Computed values

cubic GdNi2 in Fd-3m, No. 227 by r2SCAN meta-GGA => modulus of rigidity 49 GPa, Young's modulus 131 GPa
Li4Co3Fe(PO4)4 in Pm by r2SCAN+U => magnetic moment per atom 0.0 μB/atom